DFT results

Formula & Space group & measured & Theory & Result \\
\hline
tetragonal BiOI & P4/nmm & smallest direct gap = 1.94 eV (298 K, optical absorption) & r2SCAN+rVV10 & computed smallest direct gap 2.170 eV \\
BeSc$_2$P$_2$S & P$\bar{6}$m2 & - & DFT-PBEsol & formation energy -0.93 eV/atom \\